Computed values

Calculations on a lanthanum monovacancy (V_La) in La2OSeF2 (space group R-3m, rhombohedral) (6c position, (x, y, z) = (0, 0, 0.13)) with r2SCAN with HSE06 band edges yield a photoluminescence linewidth at 300 K for recombination of a conduction-band electron with the defect in charge state +1 of 0.61 eV.

With r2SCAN, we obtain for P migration by the interstitial mechanism in ZnO (space group P63mc) (wurtzite, charge +3) (remark: In r2SCAN a form with the displaced host atom further from the guest, or the host further rearranged, lies up to 0.3 eV below the lowest compact form; At the lowest form or the saddle a carrier is only weakly bound, and spreads over much of the supercell) a migration barrier in the (0 0 1) plane of 1.37 eV and an E_m (3D, upper bound) of 1.66 eV.

With HSE06, we obtain for the (010) facet of InTb3S6 (space group Pnnm, orthorhombic) (Tb termination above S and S, from the bulk band edges) (remark: 4f levels left out) an EA of 3.62 eV.

With r2SCAN with HSE06 band edges, we obtain for gallium on the strontium site (Ga_Sr) in GaSr2SbO6 (space group I4/m, tetragonal) (at the allowed chemical potentials that minimize its formation energy) (remark: further charges may be stable) a ΔH_f (E_F = E_VBM + E_g/2) of 2.23 eV.

With r2SCAN, we obtain for the (110) facet of scheelite ZrGeO4 (O termination above O and ZrGe, from the bulk band edges) an EA of 3.21 eV.

Calculations on pseudowollastonite (CaSiO3) (space group C2/c) with r2SCAN yield a first-neighbor distance r(Si–O) of 1.59 Å and a first-neighbor distance r(Ca–O) of 2.27 Å.

Calculations on a bismuth monovacancy (V_Bi) in Bi3B5O12 (space group Pnma, orthorhombic) (4c position, (x, y, z) = (0.04, 0.25, 0.19)) with r2SCAN+rVV10 with HSE06 band edges yield an E(+1/0) - E_VBM of 0.94 eV, an E_CBM - E(+1/0) of 3.76 eV, an E(-2/-3) - E_VBM of 1.28 eV and an E_CBM - E(-2/-3) of 3.42 eV.

Calculations on a chemically disordered alloy of Ca2Ru1.5Sb0.5O7 (space group Fd-3m, cubic) with r2SCAN yield a site-averaged size of the atomic-sphere spin moment on ruthenium of 1.42 μB and a site-averaged size of the atomic-sphere spin moment on oxygen of 0.07 μB.

Calculations on the (110) surface of TiMnIrGe (space group F-43m) (ending in TiMnIrGe over TiMnIrGe) with r2SCAN yield a specific surface energy of 2.31 J m⁻².

With r2SCAN+rVV10, we obtain for Ag2CeI8 (space group C2/m, monoclinic) a calculated E_g^dir of 0.63 eV and a calculated band gap with SOC of 0.49 eV.

With HSE06, we obtain for In on Ga's site next to O on N's site in wurtzite GaN (space group P63mc) a binding energy of the complex (positive if bound) for (In_Ga-O_N)^{•} formed from In_Ga^{×} + O_N^{•} of 0.13 eV.

With r2SCAN with HSE06 band edges, we obtain for tin-site manganese (Mn_Sn) in Sn7TiO16 (space group Immm, orthorhombic) (2c position, (x, y, z) = (0.5, 0.5, 0)) an E(0/-1) - E_VBM of 3.04 eV and an E_CBM - E(0/-1) of 0.34 eV.

Calculations on FeBiSrBaO6 (space group F-43m, cubic) with r2SCAN+U yield a cell volume per atom of 13.7 Å^3/atom.

Calculations on yttrium-site aluminum (Al_Y) in C-type Y2O3 (site 8a: 0 0 0) with r2SCAN with HSE06 band edges (remark: further charges may be stable) yield a photoluminescence linewidth at 300 K for recombination of a conduction-band electron with the defect in charge state +1 of 0.73 eV.

With HSE06, we obtain for C on B's site next to S on N's site in BN (space group F-43m) (remark: C_B–S_N(-2) can rearrange into a lower defect; C_B–S_N(-2) has rearranged away from the named sites; C_B–S_N can rearrange into a lower defect) a binding energy of the complex (positive if bound) for (C_B-S_N)′′ formed from C_B′ + S_N^{•} + 2 e⁻ of 1.88 eV.

With HSE06, we obtain for CdBiI (space group P2_1/m, monoclinic) a calculated bandgap in the monolayer limit of 2.26 eV.